{"formula": "cyclo[CCHCHCHCH](ads) → cyclo[CCCHCHCH](ads) + H(ads) over Si-terminated CoSi₂ (111)", "xc": "rev-vdW-DF2", "remark": "this method missed its lab check", "activation barrier from the adsorbed reactant [eV]": 1.04}
{"formula": "atomic O adsorbed on bare θ-TaN(0001), ending in Ta", "case": "adsorbate surface density 1.12 × 10¹⁸ m⁻²", "xc": "vdW-DF2", "remark": "the same calculation in r2SCAN+rVV10 missed its lab check; the surface is metastable, as it has a lower form", "adsorption energy (negative if bound) [eV]": -8.17, "adsorption energy (against half a free O2 molecule) [eV]": -5.48}
{"formula": "amorphous-phase GeO₂", "case": "reaction Ge-O + H2O → Ge-OH + H-O of one molecule with one Ge-O bond, one bond chosen as representative, 1.76 Å long, coordination 4 O at the attacked Ge and 2 Ge at the leaving O, angle at that O 126°", "xc": "r2SCAN on r2SCAN+rVV10 geometries", "remark": "the same calculation in r2SCAN+rVV10 missed its lab check on reaction energies; a learned potential made the glass; other bonds change too", "reaction energy (from the free gas and the empty glass, negative if favourable) [eV]": 0.12}
{"formula": "gaseous Si(CH2SiMe3)Cl3⁻", "case": "doublet, anion of: trichloro(trimethylsilylmethyl)silane", "xc": "ωB97X-D3(BJ)", "Si-C distance (center to ligand) [Å]": 1.877, "shortest Si-Cl distance (center to ligand) [Å]": 2.122, "longest Si-Cl distance (center to ligand) [Å]": 2.293, "smallest C-Si-Cl angle (at the central atom) [degrees]": 95, "largest C-Si-Cl angle (at the central atom) [degrees]": 105, "smallest Cl-Si-Cl angle (at the central atom) [degrees]": 99}
{"formula": "m-HfO₂", "case": "Hᵢ–Fᵢ center, total spin moment of 1 μB in the +1 charge state and 0 μB in the 0 charge state", "xc": "hybrid DFT (HSE06)", "remark": "the host also self-traps holes; from an extrapolated curve; such barriers missed their lab check, and real ones can be far lower", "classical capture barrier from the configuration-coordinate curves (hole capture at charge 0) [eV]": 0.04, "Marcus capture barrier (hole capture at charge 0) [eV]": 0.05}
{"formula": "subsurface interstitial F under the Al-terminated θ-CuAl2(001) surface", "case": "the most weakly bound atom of an adsorbed layer of 9.6 F atoms/nm² (7 per cell), with the others left on the surface, most stable site up to 2.15 Å deep", "xc": "BEEF-vdW on rescaled rev-vdW-DF2 geometries", "remark": "the same calculation in rev-vdW-DF2 missed its lab check on pure metals; the layer reconstructs the surface, and other reconstructions may be lower; a whole plane shifted sideways, so it may depend on the slab's size; metastable, as a structure with a displaced host atom lies lower", "energy relative to F on the surface [eV]": 1.06}
{"formula": "BN", "sg": "F4̄3m", "case": "Clᵢ", "xc": "hybrid DFT (HSE06)", "distance from the Cl atom to its nearest neighbour, B (charge +1) [Å]": 1.60, "distance from the Cl atom to its nearest neighbour, B (charge 0) [Å]": 1.58, "distance from the Cl atom to its nearest neighbour, B (charge -1) [Å]": 1.62}
{"formula": "fcc Cu Σ9 (114)[11̄0] symmetrical tilt grain boundary with Ti impurity", "case": "areal solute density 1/1.08 nm⁻²", "xc": "DFT (r2SCAN)", "remark": "not checked against measurements", "free-surface segregation energy from a substitutional site in bulk Cu (negative if bound) (solute at its most stable site on either fracture surface) [eV]": -0.17}
{"formula": "In₂O₃ with an amorphous structure", "case": "O atom (bonded to 4 In at 2.17 to 2.36 Å), quenched, defect-free, sample ID 4", "xc": "r2SCAN with semicore states", "remark": "such values missed their lab check; a learned potential made the glass", "quadrupole coupling C_Q of ¹⁷O [MHz]": 2.66}
{"formula": "breakdown of Al(C₂H₅)Cl₂ already adsorbed on Al/Rh-terminated RhAl(110) into AlCl₂* and C₂H₅*", "xc": "rev-vdW-DF2", "remark": "this method puts whole depositions too far uphill", "reaction energy (each species adsorbed separately) [eV]": 0.13}
{"formula": "amorphous mixed oxide of indium, gallium and zinc in the atomic proportions 10:1:1", "case": "O atom (bonded to 3 In and 1 Ga at 1.92 to 2.43 Å), quenched, defect-free, sample ID 2", "xc": "LAK on r2SCAN geometries", "remark": "such values missed their lab check; a learned potential made the glass", "quadrupole coupling C_Q of ¹⁷O [MHz]": 2.15}
{"formula": "amorphous mixed oxide of indium, gallium and zinc in the atomic proportions 5:1:3", "case": "O atom (bonded to 4 In; 2.70 Å from the defect) at interstitial H (charge +1; as a hydroxyl; nearest metals Zn at 2.2 Å, Ga at 2.4 Å, In at 2.5 Å, In at 2.8 Å and In at 2.9 Å)", "xc": "LAK on r2SCAN geometries", "remark": "such values missed their lab check; a learned potential made the glass", "quadrupole coupling C_Q of ¹⁷O [MHz]": -1.22}
{"formula": "Ti(NH)Cl* → Ti(NH)* + Cl* on N/Ti-terminated TiN(100)", "xc": "r2SCAN+rVV10//rev-vdW-DF2", "remark": "this method puts whole depositions too far uphill", "reaction energy (each species adsorbed separately) [eV]": 1.53}
{"formula": "diamond cubic Si", "sg": "Fd-3m", "case": "Zn on Si's site next to a vacancy of Si, charge -1, spin 1/2, about Cs symmetry, nucleus: Si with 4 Si at 2.35 to 2.36 Å, 3.98 Å from the atom with the most spin, mean of 2 alike", "xc": "DD-PBE0 on HSE06 geometries", "net spin on the atom (in its Voronoi cell) [electrons]": 0.020}
{"formula": "amorphous SiO2 with 4.1 OH per nm²", "case": "band of the bend of OH bonded to Si (the 3rd highest in wavenumber of 4 such; one mode per cell) at the reacting site after the step O-H* + O-MoCl4* → (O)2MoCl3* + HCl (earlier: MoCl5 binds at O-H and loses Cl as HCl), 1.5 nm² cell", "xc": "DFT-PBEsol", "remark": "such values missed their lab check in r2SCAN+rVV10; one small patch, and a learned potential made the glass; the product may have lower forms", "harmonic wavenumber [cm-1]": 828}
{"formula": "polar orthorhombic (Pca21) Hf0.5Zr0.5O2 with Ti on 6.25% of the cation sites", "case": "(001) film at -1% biaxial strain, one quasi-random Hf15Zr15Ti2O64 cell, uniform polarization reversal through the tetragonal structure", "xc": "DFT (r2SCAN)", "remark": "not checked against measurements", "switching barrier [meV per formula unit]": 77.9, "energy of the reversed state relative to the start, with the dopants left in place [meV per formula unit]": 2.6, "spontaneous polarization (half the charge switched along c) [μC/cm²]": 55.3}